Ni$_{14}$CuZn [Amm2]
functional: r2SCAN
magnitude of the Zn quadrupole coupling constant: 3.23 MHz
highest-frequency Zn NQR line: 0.951 MHz

CaMg$_2$In [Pmmn]
functional: r2SCAN
magnitude of the Mg quadrupole coupling constant: 3.91 MHz
highest-frequency Mg NQR line: 1.17 MHz
principal component of the electric field gradient at the indium site: 6.75 ×10²¹ V/m²
In-site field-gradient asymmetry parameter: 0.14
magnitude of the In quadrupole coupling constant: 126 MHz
highest-frequency In NQR line: 21.0 MHz